DFT results

NbHf₃S₈ (space group P2/m, #10), +3% uniaxial strain along [010]; LDA (remark: doubtful); electronic DOS in a window of about ±0.4 eV centered on the Fermi energy: 0.272 states/eV per atom
Sn₈Ag₅Au₃ (space group Pm, #6); LDA+SOC; electronic DOS in a window of about ±0.4 eV centered on the Fermi energy: 0.349 states/eV per atom